Calculated properties

PBEsol+DMFT gives the (110) surface of Mn2AlSi in P4/mmm (6.1 Å film) a theoretical band gap of 0.00 eV. r2SCAN meta-GGA gives Pb5SSe2Te2 in I4mm a theoretical band gap of 0.77 eV. SG4 gives AlAu$_3$Ag$_4$Cu in Cm a theoretical band gap of 0.00 eV. r2SCAN meta-GGA predicts that the (11-20) surface of CaHSBr in P63mc (10.8 Å film) has a theoretical band gap of 4.57 eV. DFT (PBEsol) predicts that LiK$_2$BP$_2$ in C2/m has a theoretical band gap of 1.64 eV. HSE06 hybrid DFT gives the (010) surface plane of Ti$_5$ZrC$_6$ in C2/m (9.3 Å thick) a theoretical band gap of 0.00 eV. HSE03 predicts that the (100) surface plane of matlockite-type gadolinium oxychloride (5.8 Å thick) has a theoretical band gap of 4.62 eV. DFT (PBEsol) gives the (100) surface plane of CoBaSi$_2$ in Pmmn (7.7 Å thick) a theoretical band gap of 0.00 eV.